Simulation summary

reaction MoO2F2(g) + 1/2 chd(g) → Mo(s) + 1/3 C6H6(g) + CO2(g) + 2 HF(g), chd: 1,3-cyclohexadiene | r2SCAN+rVV10//rev-vdW-DF2 (remark: this method missed its lab check, putting depositions too far uphill) | electronic reaction energy ΔE<sub>r</sub> 1.28 eV | ΔG<sub>rxn</sub> (200 °C, each gas at 1 bar) 0.16 eV | ΔG<sub>rxn</sub> (300 °C, each gas at 1 bar) -0.07 eV | ΔG<sub>rxn</sub> (400 °C, each gas at 1 bar) -0.29 eV